DFT results

Formula & Symmetry & Functional & Hyperbolic spectral bandwidth Δ(ħω) [eV] & Mean interband ε″ (800–2500 nm) \\
\hline
AgSn & P2$_{1}$/m & r2SCAN & 0.00 & 41 \\
AuIn2Ga & R3m & r2SCAN & 0.00 & 56 \\
InPd$_{4}$Zn$_{8}$ & Pmm2 & r2SCAN & 0.00 & 48 \\
BiIn$_{2}$Zn & P4/mmm & r2SCAN+rVV10 & 0.00 & 79 \\